DFT (r2SCAN) predicts that AlNbTi2 (space group Cmcm) has a density of 5.34 g/cm³, an energy above competing phases of -11 meV/atom, a cohesive energy of 5.14 eV/atom and a states at Fermi level of 0.71 per eV per atom. r²SCAN+rVV10 predicts that SbTe3 (space group P4/mmm) has a formation energy of 0.04 eV/atom. DFT (r2SCAN) predicts that CoFe2Ga (space group F-43m) has a bulk modulus of 172 GPa. B3LYP, of the electrons alone, at long wavelengths gives BaMgO2 (space group P3_121) a birefringence of 0.014 and a refractive index of 1.784. DFT (r2SCAN) gives monazite O4PTb (remark: 4f moments left out) a magnetic moment of 0.00 μB/atom. DFT (r2SCAN) gives the (10-11) surface of In2N3Ti5 (space group R-3m) a surface energy of 1.69 J/m2. hybrid DFT (HSE06) gives CdGa4SSb4 (space group R3m) a theoretical least direct gap of 0.71 eV. G₀W₀@r²SCAN gives ZnMn2O4 (space group I41/amd) (start: r²SCAN) a band gap by G0W0 from r2SCAN of 2.43 eV, a least direct gap within one spin by G0W0 from r2SCAN of 2.53 eV, a splitting of the conduction edge between the spins by G0W0 from r2SCAN of 0.00 eV and a splitting of the valence edge between the spins by G0W0 from r2SCAN of 0.00 eV. Experimentally, it has a band gap of 1.7 eV (spinel, p-type). PBEsol, harmonic predicts that Ge2O6Sn (space group C2/c) has a lowest optical phonon at Γ (negative if imaginary) by PBEsol of 58 cm⁻¹, a highest phonon at Γ without the LO shift by PBEsol of 940 cm⁻¹, a lowest phonon among the waves that double the cell (negative if imaginary) by PBEsol of 4 cm⁻¹, a most imaginary phonon (negative, or 0 if there is none) by PBEsol of 0 cm⁻¹, a top of the phonon spectrum by PBEsol of 960 cm⁻¹ and a mean phonon frequency by PBEsol of 393 cm⁻¹. DFT (r2SCAN) gives Ca2Pd3 (space group Immm) a volume of 20.9 Å³/atom. DFT (r2SCAN) predicts that CuScSrTe3 (space group Pnma) has a magnetic moment of 0.00 μB/atom. r²SCAN, Reuss's bound at 300 K gives BaO2Zn (space group P3_121) a Reuss bulk modulus at 300 K by r2SCAN of 89.0 GPa.